Calculated properties

| Compound | Symmetry | System | Functional | Result |
|---|---|---|---|---|
| Y2CoRu3P4 | C222, orthorhombic | -1% biaxial strain in the (001) plane | PET-OMat-S (machine-learned potential) | frequency of the lowest Γ-point optical mode (negative values denote imaginary frequencies) 106.1 cm^-1 |
| Sb6S3Se2Te4 | Cm, monoclinic | - | rVV10 | frequency of the lowest Γ-point optical mode (negative values denote imaginary frequencies) -34.35 cm^-1 |
| Rb3K3OS2 | Fmm2 | - | SevenNet-0 (machine-learned potential) | frequency of the lowest Γ-point optical mode (negative values denote imaginary frequencies) -48.22 cm^-1 |
| LaHfN2I | P21/m, monoclinic | at 2 GPa | r²SCAN | frequency of the lowest Γ-point optical mode (negative values denote imaginary frequencies) 53.23 cm^-1 |
| Ba2HgO2Br2 | C2/m, monoclinic | +2.4% uniaxial strain along [001] | r²SCAN | frequency of the lowest Γ-point optical mode (negative values denote imaginary frequencies) 59.75 cm^-1; mean electronic dielectric constant ε∞ 3.595; n_avg (long-wavelength limit, mean over directions) 1.896 |
| Sn2GeSi5 | P3m1, trigonal | -1.6% biaxial strain in the (0001) plane | PET-OMat-S (machine-learned potential) | frequency of the lowest Γ-point optical mode (negative values denote imaginary frequencies) 45.18 cm^-1 |
| Pt3Pd3Ag3CdIn2 | Cmm2, orthorhombic | - | PET-OMat-S (machine-learned potential) | frequency of the lowest Γ-point optical mode (negative values denote imaginary frequencies) 62.24 cm^-1 |
| Zr4V4Al3Ga | Amm2, orthorhombic | - | PET-OMAD-S (machine-learned potential) | frequency of the lowest Γ-point optical mode (negative values denote imaginary frequencies) -49.49 cm^-1 |
| InAlGa2P4 | Amm2, orthorhombic | on the lattice of InAlGa2As4 | HSE | frequency of the lowest Γ-point optical mode (negative values denote imaginary frequencies) 76.75 cm^-1 |
| Zn5Ga2S8 | I-4m2, tetragonal | - | PET-OMat-S (machine-learned potential) | frequency of the lowest Γ-point optical mode (negative values denote imaginary frequencies) 65.17 cm^-1; direction-averaged lattice contribution to the thermal conductivity at 300 K 11.23 W m-1 K-1; lattice thermal conductivity perpendicular to the c axis at 300 K 11.01 W m-1 K-1; c-axis lattice thermal conductivity at 300 K 11.66 W m-1 K-1; average κL at 300 K (isotopically pure) 11.55 W m-1 K-1 |
| Y2SnS | R-3m, rhombohedral | - | HSE | frequency of the lowest Γ-point optical mode (negative values denote imaginary frequencies) 99.29 cm^-1 |
| Ba2AuP | Fm-3m | - | r²SCAN | frequency of the lowest Γ-point optical mode (negative values denote imaginary frequencies) 63.59 cm^-1; mean electronic dielectric constant ε∞ 14.68; n_avg (long-wavelength limit, mean over directions) 3.832; signed birefringence (nε − nω) 0.000 |
| PtAg3 | Pm-3m | +1% uniaxial strain along [001] | HSE | frequency of the lowest Γ-point optical mode (negative values denote imaginary frequencies) 109.2 cm^-1 |
| TiPt2Al | Fm-3m, cubic | on the lattice of TiCu2Al | GGA-PBEsol | frequency of the lowest Γ-point optical mode (negative values denote imaginary frequencies) 49.69 cm^-1 |
| V2Se | P4/nmm, tetragonal | on the lattice of Ta2Se | rVV10 | frequency of the lowest Γ-point optical mode (negative values denote imaginary frequencies) -47.57 cm^-1 |
| HfZrSe2Te2 | Cm, monoclinic | -1.5% biaxial strain in the (100) plane | r2SCAN+D3(BJ) | frequency of the lowest Γ-point optical mode (negative values denote imaginary frequencies) 61.94 cm^-1 |
| Zn2N | Pnnm, orthorhombic | on the lattice of Co2N | GGA-PBEsol | frequency of the lowest Γ-point optical mode (negative values denote imaginary frequencies) -118.3 cm^-1 |
| Co2HfSi2 | I4/mmm, tetragonal | +0.75% biaxial strain in the (100) plane | HSE | frequency of the lowest Γ-point optical mode (negative values denote imaginary frequencies) 138.3 cm^-1 |
| CaLaPdAu | F-43m, cubic | - | HSE | frequency of the lowest Γ-point optical mode (negative values denote imaginary frequencies) 42.91 cm^-1 |
| Al2WO6 | P-31m, trigonal | - | GGA-PBEsol | frequency of the lowest Γ-point optical mode (negative values denote imaginary frequencies) 260.1 cm^-1; mean electronic dielectric constant ε∞ 5.308; n_avg (long-wavelength limit, mean over directions) 2.304; signed birefringence (nε − nω) 0.195 |
| La2CoGe | R3m, rhombohedral | on the lattice of La2CoSi | PET-OMat-S (machine-learned potential) | frequency of the lowest Γ-point optical mode (negative values denote imaginary frequencies) 43.85 cm^-1 |
| Sc3Zn2Ga | P-3m1, trigonal | +1.6% biaxial strain in the (0001) plane | PET-OMat-S (machine-learned potential) | frequency of the lowest Γ-point optical mode (negative values denote imaginary frequencies) 99.44 cm^-1 |
| MnRu2Sb | Fm-3m | - | SevenNet-l3i5 (machine-learned potential) | frequency of the lowest Γ-point optical mode (negative values denote imaginary frequencies) 106.2 cm^-1 |
| Zn4SSe3 | P3m1 | at 1.5 GPa | PET-OMat-S (machine-learned potential) | frequency of the lowest Γ-point optical mode (negative values denote imaginary frequencies) 43.54 cm^-1 |
| InGa3As2P2 | Amm2, orthorhombic | - | r²SCAN | frequency of the lowest Γ-point optical mode (negative values denote imaginary frequencies) 52.56 cm^-1; direction-averaged lattice contribution to the thermal conductivity at 300 K 26.04 W m-1 K-1; average κL at 300 K (isotopically pure) 26.43 W m-1 K-1 |
| HfV3P2 | I4mm, tetragonal | +0.75% biaxial strain in the (110) plane | PET-OMAD-S (machine-learned potential) | frequency of the lowest Γ-point optical mode (negative values denote imaginary frequencies) 122.5 cm^-1 |
| 2H-NbS2 | - | +3% uniaxial strain along [11-20] | r2SCAN+D3(BJ) | frequency of the lowest Γ-point optical mode (negative values denote imaginary frequencies) 33.79 cm^-1 |
| MgCdZnWO6 | R3, rhombohedral | - | r2SCAN+D3(BJ)-ATM | frequency of the lowest Γ-point optical mode (negative values denote imaginary frequencies) 60.67 cm^-1; mean electronic dielectric constant ε∞ 4.679; n_avg (long-wavelength limit, mean over directions) 2.163; signed birefringence (nε − nω) -0.057 |
| cubic perovskite CsHgCl3 | - | - | HSE | frequency of the lowest Γ-point optical mode (negative values denote imaginary frequencies) 36.81 cm^-1 |
| In2Ga2S3Se | P3m1, trigonal | - | PBEsol+D3(BJ) | frequency of the lowest Γ-point optical mode (negative values denote imaginary frequencies) 22.36 cm^-1 |
| Ba2TlTaO6 | Fm-3m, cubic | on the lattice of Ra2TlTaO6 | r²SCAN | frequency of the lowest Γ-point optical mode (negative values denote imaginary frequencies) -78.58 cm^-1; mean electronic dielectric constant ε∞ 4.929; n_avg (long-wavelength limit, mean over directions) 2.220; signed birefringence (nε − nω) 0.000 |
| alpha-O | C2/m | at 4.5 GPa | rVV10 | frequency of the lowest Γ-point optical mode (negative values denote imaginary frequencies) 51.81 cm^-1 |